| Crystal | Theory | Remark | Result |
|---|---|---|---|
| film of tetragonal Hf3Te2 (001) on cubic InSb (110) | r²SCAN+rVV10 | - | shortest interatomic distance across the interface 3.72 Å; interfacial dipole -0.19 eV |
| Cmcm Pd3Te2(010) on P4/nmm CaHBr(001) | r²SCAN+rVV10 with HSE06 band edges | this method failed a lab check: a barrier's change between two metals on one substrate | electron Schottky barrier 1.95 eV; hole Schottky barrier 3.20 eV |
| NbN in contact with AlGaSb2 (001) | r²SCAN with HSE06 band edges | this method failed a lab check: a barrier's change between two contacts on one III–V crystal; this method failed a lab check: a barrier's change between two nitrides or other such compounds on Si or Ge | electron Schottky barrier 0.36 eV; hole Schottky barrier 0.48 eV |
| Lu on CdS(000-1) | r²SCAN with HSE06 band edges | this method failed a lab check: a barrier's change between two contacts on one III–V crystal; this method failed a lab check: a barrier's change between two nitrides or other such compounds on Si or Ge | electron Schottky barrier -0.82 eV; hole Schottky barrier 2.98 eV |